First-principles data

Cd7 S5 Se2 (R3m) / DFT-PBEsol / θD^el 207.0 K
N4 V3 W1 (Pmm2) / DFT-PBEsol / θD^el 875.2 K
In1 Pt2 Sc1 (I4̄m2) / DFT-PBEsol / θD^el 249.9 K
TiNiGa (I4mm) / DFT-PBEsol / θD^el 396.5 K
aluminum thiophosphate (I4̄) / DFT-PBEsol / θD^el 310.6 K
ordered Zr₁.₅Ti₁.₅C₂ (C2) / DFT-PBEsol / θD^el 529.0 K
Al2 Ga1 N2 P1 (P2₁) / PET-OMAD-S (machine-learned potential) / θD^el 650.6 K
ZnInGaS4 (I-4) / DFT-PBEsol / θD^el 293.0 K
caesium dichlorobromide (R3̄m) / HISS / θD^el 126.0 K
Nb1 O8 V1 Y2 (I4̄) / PET-OMat-S (machine-learned potential) / θD^el 390.9 K
LiNbO3-type magnesium metasilicate / DFT-PBEsol / θD^el 990.6 K [measured: MgSiO3 (enstatite, Pbca): Debye temperature 719 K]
Hf1 Li2 O6 W1 (R3̄) / DFT-PBEsol / θD^el 520.6 K
Ca1 Li1 N1 (P4₂/mmc) / DFT-PBEsol / θD^el 566.2 K
ScInPbBr6 (P312) / DFT (LDA) / θD^el 110.5 K
In1 N1 Zr2 (R3m) / DFT-PBEsol / θD^el 429.6 K
BeGa2SiN4 (I-42m) / DFT-PBEsol / θD^el 792.7 K
Al1 Zn1 Zr2 (P4/mmm) / DFT-PBEsol / θD^el 342.9 K
Ba1 Bi1 F1 Sr1 (P4/nmm) / PBEsol+D3 / θD^el 161.3 K
C1 Hf2 N3 Nb2 (Pmm2) / DFT-PBEsol / θD^el 553.9 K
ordered Na₀.₅Li₀.₅NbS₂ (P3̄m1) / optB88-vdW / θD^el 469.9 K
Pd2 Sb1 Sr1 (R3̄m) / DFT-PBEsol / θD^el 225.3 K
Cd1 In2 O6 Si1 (R3̄) / DFT-r2SCAN / θD^el 497.6 K
Cl1 F1 O6 Sc2 Se2 (Pm) / SevenNet-l3i5 (machine-learned potential) / θD^el 308.1 K
N2 Si1 Sr1 (I4̄2d) / DFT-r2SCAN / θD^el 579.1 K